TiTa$_3$Nb$_2$Ge$_3$ in R3 by r²SCAN (remark: doubtful: the cell and its end members may not have kept one structure) → ΔE$_{mix}$ vs. R3 TiNb$_5$Ge$_3$ and R3 TiTa$_5$Ge$_3$ 5.531 meV per atom